Simulation summary

orthorhombic Al$_{3}$Li (#65), on the lattice of ZnAl3 | DFT (r2SCAN) | electrical resistivity at 300 K 4.9 uOhm cm
tetragonal AlCu$_{2}$Ni (#123) | DFT (r2SCAN) | electrical resistivity at 300 K 7.0 uOhm cm
hexagonal SnTiCu (#186) | DFT (PBEsol) | electrical resistivity at 300 K 45.5 uOhm cm
hexagonal Cd$_{5}$Ba (#191), on the lattice of BaAg5 | DFT (r2SCAN) | electrical resistivity at 300 K 15.6 uOhm cm
tetragonal Mo$_{2}$V (#139) | DFT (PBEsol) | electrical resistivity at 300 K 4.8 uOhm cm
tetragonal Ir$_{4}$TiSc$_{3}$ (#123) | DFT (PBEsol) | electrical resistivity at 300 K 13.6 uOhm cm
tetragonal AuIr$_{2}$Y$_{3}$ (#123) | DFT (PBEsol) | electrical resistivity at 300 K 13.6 uOhm cm
tetragonal PtLaSiN (#129) | DFT (r2SCAN) | electrical resistivity at 300 K 37.5 uOhm cm
cubic ZnAu (#198) | DFT (PBEsol) | electrical resistivity at 300 K 11.8 uOhm cm [experiment: ZnAu (Pm-3m): resistivity = 7.9 μΩ cm (298 K)]
Hf4RhAg (P4/mmm) | DFT (PBEsol) | electrical resistivity at 300 K 23.2 uOhm cm
Pd2Cu (I4/mmm) | DFT (r2SCAN) | electrical resistivity at 300 K 5.4 uOhm cm
tetragonal CdZnAgTi (#99), on the lattice of TiAgZnIn | DFT (PBEsol) | electrical resistivity at 300 K 19.3 uOhm cm
IrRu2 (Immm) | DFT (PBEsol) | electrical resistivity at 300 K 7.6 uOhm cm
hexagonal Ti$_{3}$SiN$_{2}$ (#194), on the lattice of Ti3GeN2 | DFT (r2SCAN) | electrical resistivity at 300 K 55.9 uOhm cm
tetragonal CuIrCaSi$_{2}$ (#119) | DFT (r2SCAN) | electrical resistivity at 300 K 13.9 uOhm cm
Ag4Si (Cmmm) | DFT (r2SCAN) | electrical resistivity at 300 K 12.5 uOhm cm